DFT results

Crystal & Space group & Method & Remark & Magnetic moment per atom [μ_B/atom] \\
\hline
Mo3Te5 & C2/m & r²SCAN+rVV10 & - & 0.00 \\
indium oxide (In$_3$O$_4$) & P2$_1$/c & r2SCAN & - & 0.00 \\
iron beryllium boride (Fe$_2$Be$_{13}$B) & R$\bar{3}$m & r2SCAN & the magnetic order is undecided & 0.11 \\
CuPt-ordered GaSb$_{0.5}$As$_{0.5}$ & R3m & r²SCAN+rVV10 & - & 0.00 \\
platinum silicide (Pt$_4$Si) & P2$_1$/m & r2SCAN & - & 0.00 \\
TbTiVN4 & P4122 & r2SCAN & 4f moments left out & 0.00 \\
iron gallium germanide (FeGaGe$_2$) & P4/nmm & r2SCAN & - & 0.00 \\
niobium vanadium sulfide (NbVS$_3$) & P6$_3$22 & r²SCAN+rVV10 & the magnetic order is undecided & 0.00 \\
Fe$_2$SiO$_4$ (ferrous orthosilicate) & Fddd & r2SCAN & - & 0.00 \\
V4Pd5Cu & P4/m & PBEsol & - & 0.00 \\
Ti$_2$OSe$_2$ & I4/mmm & r²SCAN+rVV10 & - & 0.00 \\
K2Ba3Nb2Re2O13 & Amm2 & r2SCAN & - & 0.00 \\